Computed values

melt-quenched amorphous InGaZnO$_{4}$ (quench rate 3 K/ps), O atom (bonded to 2 In and 2 Zn; 3.17 Å from the defect) at interstitial H (charge +1; as a hydroxyl; nearest metals Zn at 2.4 Å, Zn at 2.4 Å, In at 2.6 Å, Zn at 2.7 Å and In at 2.9 Å) by r2SCAN meta-GGA (remark: such values missed their lab check; a learned potential made the glass) → ¹⁷O quadrupolar coupling constant C_Q 2.92 MHz, asymmetry parameter η of the electric field gradient tensor 0.12
Zn-doped m-Hf$_{0.5}$Zr$_{0.5}$O$_{2}$ (P21/c), 6.25 cat% Zn, with 3.12% compensating O vacancies, zero external stress, random alloy modelled by one Hf$_{15}$Zr$_{15}$Zn$_{2}$O$_{62}$ SQS by DFT (PBEsol) (remark: not checked against measurements) → shortest lattice parameter of the pseudocubic cell 5.121 angstrom, middle pseudocubic lattice parameter 5.175 angstrom, largest pseudocubic lattice parameter 5.284 angstrom
amorphous indium-gallium oxide (3:1 In:Ga), O atom (bonded to 2 In and 1 Ga; to 3 In and 1 Ga without the defect; 2.84 Å from the defect) at interstitial H (charge +1; as a hydroxyl; nearest metals In at 2.7 Å, In at 2.8 Å, In at 2.8 Å, In at 3.0 Å and In at 3.0 Å) by HSE06 on r2SCAN geometries (remark: such values missed their lab check; a learned potential made the glass; includes a lasting rearrangement of the glass) → ¹⁷O quadrupolar coupling constant C_Q 5.19 MHz
Ti(NH$_{3}$)Cl$_{3}$(a) → Ti(NH$_{3}$)Cl$_{2}$(a) + Cl(a) on TiN(100)-N/Ti by optB88-vdW//rev-vdW-DF2 (remark: this method puts whole depositions too far uphill) → ΔE$_{rxn}$ (species adsorbed separately) 0.74 eV
the gas-phase dissociative ionization e⁻ + SiO(OH) → SiO + OH⁺ + 2 e⁻ by ωB97M-V//ωB97X-D3(BJ) (remark: not checked against measurements) → thermochemical threshold at 0 K 15.46 eV
a Si dangling bond (backed by two Si and one O) near the interface of HfO2 on Si(001), 0.4 Å into the Si from interface 1, the upper (001) face of Si against HfO2, total charge 0, reaction: Si• + H2O → Si-OH + H by r2SCAN + harmonic transition-state theory (remark: one path at one site in one model; the released atom ends up bonded, not free; only H's modes are counted, with one too many at the saddle; no tunnelling; not checked against measurements) → k$_{H}$/k$_{D}$ for the forward reaction at 125 °C 2.6, k$_{H}$/k$_{D}$ for the forward reaction at 400 °C 1.6, factor by which the reverse reaction is faster with hydrogen than with deuterium at 125 °C 1.3, factor by which the reverse reaction is faster with hydrogen than with deuterium at 400 °C 1.1
Si, Sn–Zn defect pair (Sn$_{Si}$–Zn$_{Si}$), charge -2, atom: Si with 1 Zn at 2.31 Å and 3 Si at 2.33 to 2.34 Å, 2.3 Å from the defect by HSE06 ΔSCF on r2SCAN geometries (remark: such values missed their lab check; one k-point can split like atoms by about 0.3 eV; the frozen core may make Si's shifts 10 to 20% too large) → Si 2p core-level shift (CLS) referenced to the ideal bulk crystal -1.31 eV
amorphous SiO2 with 4.1 OH per nm², reaction O-H* + Mo(NtBu)2(NMe2)2 → O-Mo(NtBu)2(NMe2)* + HNMe2 (Mo(NtBu)2(NMe2)2 = bis(tert-butylimido)bis(dimethylamido)molybdenum) at a full inhibitor layer of trimethoxy(propyl)silane (bound by Si(nPr)(OMe)3 + H* → SiC5H13O2* + CH4O; 2.8 per nm²), 1.45 nm² cell, gas at 10 Pa by transition-state theory on HSE06-D3(BJ)//r2SCAN+rVV10 (remark: not checked against measurements; from a constrained structure, not a true saddle; one patch of a glass that a learned potential made; the slab has a lower form; with estimated vibrations) → common logarithm of the forward reaction rate coefficient (per second, from the adsorbed state) at 250 °C -44.5
Mg in the Σ = 5 (210) symmetric tilt boundary of fcc Ir, tilt axis [001], sitting substitutionally on Ir positions, solute excess counted as 1.21 solute atoms per nm² by PBEsol+SOC + Landauer transport (remark: the same calculation in r2SCAN missed its lab check on pure metals' clean boundaries; may not be converged) → ΔRA relative to the clean boundary 0.071 fΩ m², specific resistance 0.567 fΩ m², mean electron reflectance 52.6 %, area-normalised Landauer conductance, G/A 0.9267 ×10¹⁵ S/m²
bare Cu(111) surface, tricarbonyl(trimethylenemethane)ruthenium adsorbed on a full inhibitor layer of acetylacetone (enol) (bound by Hacac → C5H7O2* + ½ H2; 2.7 per nm²), less one molecule per cell,, 1.48 nm² surface unit cell, gas-phase pressure of 10 Pa by transition-state theory on rev-vdW-DF2//r2SCAN+rVV10 (remark: not checked against measurements; the inhibitors move aside, over an unknown barrier; with estimated vibrations) → log₁₀ of the equilibrium fractional surface coverage of the undissociated molecule at 250 °C, reactions excluded -8.5
In-Ga-Zn oxide (amorphous, 2:2:1 metal atomic ratio), nearest metal to an H on metal at interstitial H (charge -1) by r2SCAN ΔSCF (remark: not checked against measurements; a learned potential made the glass; without the cell's charged background, about 0.2 eV higher per unit of positive charge; some sites aren't minima in HSE06; some sites include a lasting rearrangement of the glass; most sites probably have a lower form) → mean In 3d core-level binding-energy shift over 15 In sites (relative to the In mean in the defect-free film) -0.17 eV, In 3d binding energy minus its mean value in the defect-free film (minimum over 15 In sites) -0.62 eV, maximum ΔE$_{B}$(In 3d) over 15 In-occupied sites, referenced to the mean for In in the defect-free film 0.42 eV, site-averaged indium 3d core-electron binding energy shift (ΔCEBE) for the 5 sites bonded to 4 oxygen and 1 hydrogen atoms, relative to the indium mean in the defect-free film -0.25 eV, site-averaged indium 3d core-electron binding energy shift (ΔCEBE) for the 8 sites bonded to 5 oxygen and 1 hydrogen atoms, relative to the indium mean in the defect-free film -0.15 eV
slab model of the orthorhombic Pbcn HfO$_{2}$ (100) surface (free-standing, 4 cation layers), indices based on a 4.9 × 5.7 × 5.2 Å unit cell, bare surfaces by PBEsol on r2SCAN+rVV10 geometries (remark: not checked against measurements) → surface energy γ (mean of both faces) 1.93 J/m², excess energy over the monoclinic bulk crystal (space group P21/c) 1027.0 meV per cation, parent-crystal ΔE vs. bulk monoclinic (P21/c) 133.1 meV per cation, absolute difference in E$_{vac}$ between the top and bottom surfaces 0.00 eV
an isolated pair of neutral Sr and Hg atoms, lowest electronic state found, relative to the separate atoms by scalar-relativistic ωB97M-V (remark: not checked against measurements) → pair potential V(r) at r = 0.35 Å 10310.6 eV, pair potential V(r) at r = 0.4 Å 7112.3 eV, pair potential V(r) at r = 0.45 Å 4998.3 eV, pair potential V(r) at r = 0.5 Å 3554.9 eV, pair potential V(r) at r = 0.6 Å 1930.3 eV, pair potential V(r) at r = 0.7 Å 1131.5 eV
cyclo[C(CH)CCHCHCH] on Si-terminated IrSi(011) (axes b < a < c) by rev-vdW-DF2 (remark: this method missed its lab check) → ΔE$_{f}$ [CH$_{4}$(g)/H$_{2}$(g) reference] 6.82 eV
the reaction Mo(N(CH3)2)4* → Mo(CH3NCH2)(N(CH3)2)3* + H* on Mo(110) precovered with 14.3 Si per nm², 1.75 nm² cell by harmonic transition-state theory on r2SCAN+rVV10//rev-vdW-DF2 (remark: the same calculation in rev-vdW-DF2 missed its lab check on clean surfaces' barriers) → log10 of the reactive sticking coefficient at 300 °C 0.0
gallium nitride (GaN), Ge-for-N substitution (Ge$_{N}$), total magnetic moment 1 μB for q = 0 and 0 μB for q = -1 by DD-r2SCAN (remark: such barriers missed their lab check, and real ones can be far lower) → classical activation energy for electron capture at charge 0, from the CC diagram 0.45 eV, E$_{b}$ (Marcus), electron capture, q = 0 0.52 eV, non-radiative hole-capture barrier by Marcus theory, starting from charge state -1 1.05 eV
β-Si$_{3}$N$_{4}$(0001) functionalized with Si-H (6.0 nm⁻²) and NH (6.0 nm⁻²), reaction aniline → NHPh* + H* (by N-H scission, opening one of the surface's Si-N bonds), surface cell area 1.50 nm² by HSE06-D3(BJ)//r2SCAN+rVV10 (remark: r2SCAN+rVV10 missed its lab check on barriers) → E$_{a}$ from the adsorbed state 2.02 eV, apparent barrier (transition state vs. separated reactants) 1.27 eV
Ge, Co at a substitutional site (Co$_{Ge}$), total magnetic moment 2 μB for q = -1 and 3 μB for q = -2 by HSE06 hybrid DFT (remark: this level is far from its measurements; such barriers missed their lab check, and real ones can be far lower) → classical activation energy for electron capture at charge -1, from the CC diagram 0.71 eV, E$_{b}$ (Marcus), electron capture, q = -1 1.47 eV, non-radiative hole-capture barrier by Marcus theory, starting from charge state -2 0.49 eV
trivalent silicon defect bonded to three Si atoms near the interface of HfO$_{2}$/SiO$_{2}$ on Si(001), 0.6 Å into the Si from interface 4, the lower (001) face of Si against SiO2, total charge 0, reaction: Si• + HF → Si-F + H by HISS + transition-state theory with a kT/h prefactor (remark: one path at one site in one model; the released atom ends up bonded, not free; not checked against measurements) → log10 k_−1 (k_−1 in s⁻¹, reverse step, ZPE-corrected) at 125 °C -5.3, log10 k_−1 (k_−1 in s⁻¹, reverse step, ZPE-corrected) at 400 °C 2.4
the reaction NiHCl* → NiCl* + H* on Ni(111) by optB88-vdW//rev-vdW-DF2 (remark: this method puts whole depositions too far uphill) → ΔE$_{rxn}$ (species adsorbed separately) 0.16 eV
aluminum in place of an tantalum atom in amorphous Ta$_{36}$Si$_{14}$N$_{50}$, mean of the per-site values by r2SCAN meta-GGA (remark: not checked against measurements; a learned potential made the glass; some hops don't start from their lowest state; only 1 site gave a value; sites were chosen for an easy hop of the host's atom) → impurity–vacancy binding energy with a neighboring V_Ta (positive values mean attraction) -0.48 eV, barrier to jump into a neighbouring Ta vacancy 0.19 eV, vacancy-mechanism activation energy referenced to Ta self-diffusion, ΔE$_{m}$ − E$_{b}$ with E$_{b}$ positive for attraction -0.34 eV
amorphous indium-gallium oxide (1:1 In:Ga), In atom (bonded to 6 O; 3.97 Å from the defect) at an O vacancy holding one H (charge -1; as H on metal; the missing O was bonded to 3 In; nearest metals In at 1.7 Å, In at 1.9 Å, In at 2.4 Å, Ga at 3.4 Å and In at 3.4 Å) by r2SCAN meta-GGA (remark: such values missed their lab check, which had only other elements; a learned potential made the glass; metals trap two of the electrons, and in HSE06 such forms are almost never as stable as charge +1) → C_Q(¹¹⁵In) 220 MHz, asymmetry parameter η of the electric field gradient tensor 0.62
van der Waals stack of 3 WSe$_{2}$ monolayers in an AbA–CaC–AbA arrangement, stacking read from the bottom up, capitals denote anions, perpendicular displacement field D/ε0, positive from bottom to top, ions clamped, steps taken as upper minus lower vacuum with the bare field's potential drop subtracted by rev-vdW-DF2 (remark: not checked against measurements) → potential step ΔV under a vertical field of 2 V/nm 3402.0 mV
SiGe (F-43m) with Bi on 1.56% of the Si sites (3.7×10²⁰ cm⁻³), ordered alloy, periodic array of neutral dopants, at the undoped r2SCAN lattice, no spin-orbit coupling by LAK on r2SCAN geometries (remark: not checked against measurements) → Fermi energy referenced to the CBM (RBA, dopant-free host, same electron density) 0.145 eV, rigid-band density of states at the Fermi level of the undoped host at the same electron concentration 3.9e+21 per eV per cm³